DFT results

Within r2SCAN, Ni4Au (R-3m) (at 8 GPa) is found to have a net magnetic moment μ of 0.6 μ_B/atom. OsSi4P4 (P1) (+1.5% [010] uniaxial strain) was studied in PBEsol, where its frequency of the lowest Γ-point optical mode (negative values denote imaginary frequencies) equals 175.7 cm^-1, its orientationally averaged electronic relative permittivity ε_r,∞ equals 15.18 and its long-wavelength index of refraction (isotropic average) equals 3.896. Within optB88-vdW, HfZrS3Te (P3m1) is found to have an elastic stiffness coefficient c33 of 42.73 GPa, an elastic stiffness coefficient c44 of 11.05 GPa and a Voigt-Reuss-Hill Poisson ratio ν_VRH of 0.239. FeCuBaYO5 (P4mm) was studied in LDA (remark: not the ground state), where its electronic density of states near the Fermi level (within about 0.2 eV) equals 0.280 states/eV per atom, its spin polarization near E_F equals -20.09 % and its largest atomic spin magnetic moment equals 3.418 μ_B. scandium niobate (C2/m) was studied in SevenNet-l3i5 (machine-learned potential), where its formation energy from the elements equals -3.0 eV/atom. Within MACE-MPA-0 (machine-learned potential), Cd2Mg3ZnO6 (P1) is found to have a frequency of the lowest Γ-point optical mode (negative values denote imaginary frequencies) of 72.17 cm^-1. Within PET-MAD-S 1.6 (machine-learned potential), ScZrCu2Ga2 (P-6m2) is found to have a V/N of 17 Å^3/atom. CoIrV (P6_3/mmc) (-0.75% (0001) biaxial strain) was studied in MACE-MPA-0 (machine-learned potential), where its V/N equals 12 Å^3/atom. Within SCAN+rVV10, In3ZrHf2Mg6 (C2/m) is found to have an electronic density of states near the Fermi level (within about 0.4 eV) of 0.432 states/eV per atom. NiPtIr2 (I-4m2) (-0.75% (001) biaxial strain) was studied in HSE06 (remark: without LO-TO splitting), where its top zone-centre optical mode equals 240 cm^-1. Zn3Au (Pm-3m) was studied in PBEsol, where its bulk elastic modulus equals 119 GPa. Within vdW-DF3-opt1, MoTiCN (I-4m2) (keeping the TiNbCN lattice) is found to have an electronic density of states near the Fermi level (within about 0.2 eV) of 0.612 states/eV per atom.